Si(001)-(2×1):Cl, reaction SiH4(g) + Cl* → H* + SiH3Cl(g) (exchange with a surface group; the two bonds swap partners) at a surface Ge atom next to Ge, 2.36 nm² surface cell by r2SCAN+rVV10 (remark: other bonds change too; the saddle covers only a later part of the step) -> TS distance between the H and Ge atoms that become bonded 1.68 angstrom, TS distance between the Si and Cl atoms that become bonded 2.64 angstrom, R(H-Si) in the transition-state geometry, bond broken 1.63 angstrom, R(Ge-Cl) in the transition-state geometry, bond broken 3.15 angstrom, lower bound on the TS imaginary frequency 163 cm-1
H-terminated Ge(100)-(2×1), one H per surface dimer atom, reaction BuSH → SBu* + H* (by S-H scission; BuSH = butanethiol), 1.28 nm² supercell by r2SCAN+rVV10 -> H–Ge separation at the saddle point for the bond that forms 2.75 angstrom, S–Ge separation at the saddle point for the bond that forms 2.50 angstrom, S–H separation at the saddle point for the bond that breaks 1.35 angstrom, lower limit of the transition-state imaginary frequency 129 cm-1, zero-point vibrational energy (ZPVE) correction to the transition-state energy vs separated reactants 0.00 eV